Calculated properties

* H2Hg2O3 (P-3m1), on the lattice of H2Cd2O3: BEEF-vdW (remark: without LO-TO splitting) highest optical phonon frequency at Γ 3732 cm⁻¹